First-principles data

rock-salt silver bromide [Fm-3m], neutral interstitial silver (Ag_i), 32-atom cell, Ag-rich / PET-MAD-S 1.6 (machine-learned potential) / defect formation enthalpy ΔHf 1.37 eV
stannite copper cadmium germanium selenide [I-42m], neutral vacant cadmium site (Va_Cd), 32-atom cell, from the pure elements / DFT-PBEsol / defect formation enthalpy ΔHf 1.63 eV
ordered CdSe0.2Te0.8 [Cm], neutral vacant tellurium site (Va_Te) (site 3 of 4), 30-atom cell, from the pure elements / DFT (LDA) (remark: doubtful: it includes the strain energy of another functional's geometry) / defect formation enthalpy ΔHf 3.41 eV
SnBr2 (tin(II) bromide) [Pnma], neutral vacant tin site (Va_Sn), 24-atom cell, Br-rich / DFT-r2SCAN (remark: doubtful: it includes the strain energy of another functional's geometry) / defect formation enthalpy ΔHf -0.56 eV
ordered In0.25Ga0.75Se [P3m1], neutral vacant selenium site (Va_Se) (site 4 of 4), 32-atom cell, from the pure elements / DFT (LDA) / defect formation enthalpy ΔHf 3.07 eV
Pt5S4Se6 [P1], neutral Pt vacancy (site 2 of 5), 30-atom cell, from the pure elements / optB88-vdW (remark: doubtful: it includes the strain energy of another functional's geometry) / defect formation enthalpy ΔHf 2.65 eV
ordered Zr0.25Ti0.75MoSi2 [C2], neutral titanium-on-molybdenum antisite (Ti_Mo) (next to 6 Si), 32-atom cell, from the pure elements / PET-MAD-S 1.6 (machine-learned potential) / defect formation enthalpy ΔHf -0.82 eV
InGaAl4P6 [C222], neutral interstitial lithium atom (Li_i), 24-atom cell, from the pure elements / DFT-PBEsol / defect formation enthalpy ΔHf 0.30 eV
ordered CdS0.5Se0.5 [P3m1], neutral vacant cadmium site (Va_Cd) (next to 3 S and 1 Se), 36-atom cell, from the pure elements / PBEsol+D3(BJ) (remark: doubtful: it includes the strain energy of another functional's geometry) / defect formation enthalpy ΔHf 3.82 eV
In5AlP6 [P-4m2], neutral vacant indium site (Va_In) (site 3 of 3), 24-atom cell, from the pure elements / PET-OMat-S+D3(BJ) (machine-learned potential) / defect formation enthalpy ΔHf 4.12 eV
Bi5SbSeTe8, neutral Se-on-Te antisite (site 3 of 8) in a sheet, 30-atom cell, from the pure elements / DFT-PBEsol / defect formation enthalpy ΔHf -0.33 eV
ordered Ga0.75Al0.25As [P3m1], neutral aluminum-on-gallium antisite (Al_Ga) (site 2 of 3), 32-atom cell, from the pure elements / optB88-vdW (remark: doubtful: it includes the strain energy of another functional's geometry) / defect formation enthalpy ΔHf -0.54 eV
C15 ZrFe2, neutral vacant iron site (Va_Fe), 24-atom cell, Fe-rich / DFT-PBE / defect formation enthalpy ΔHf 2.73 eV
In2GaP2As [P3m1], neutral vacant indium site (Va_In) (next to 3 As and 1 P), 24-atom cell, from the pure elements / DFT-PBEsol (remark: doubtful) / defect formation enthalpy ΔHf 2.76 eV
Hf2S (dihafnium sulfide) [P63/mmc], neutral interstitial carbon atom (C_i), 24-atom cell, Hf-rich / PET-MAD-S 1.6 (machine-learned potential) / defect formation enthalpy ΔHf -1.86 eV
ZnFe2HfO6 [R3], neutral vacant zinc site (Va_Zn), 40-atom cell, from the pure elements / DFT-PBE (remark: doubtful) / defect formation enthalpy ΔHf 2.70 eV